amorphous Sb20Ge14Se50Te16 | r2SCAN+rVV10 (remark: a learned potential made the glass; this method failed its lab check; its conductivities tend to be low) | AF thermal conductivity at room temperature: 0.138 W m⁻¹ K⁻¹ | thermal diffusivity at room temperature: 0.111 mm²/s